First-principles data

Crystal; Case; Theory; Remark; Infrared intensity per cell, sum of the two in-plane polarizations [km/mol]
a-SiO2 surface at a coverage of 4.1 OH/nm²; "band of the Si-O stretch of OH bonded to Si (the 2nd highest in wavenumber of 3 such; one mode per cell) at the reacting site after the step (O)2Hf(NEtMe)2* + H2O → (O)2Hf(NEtMe)(OH)* + HNEtMe (earlier: Hf(NEtMe)4 binds at O-H and loses NEtMe as HNEtMe, then the grafted group loses NEtMe as HNEtMe to another O-H), 1.5 nm² cell"; DFT (PBEsol); "not checked against measurements; one small patch, and a learned potential made the glass; the product may have lower forms; rough, from few k-points"; 180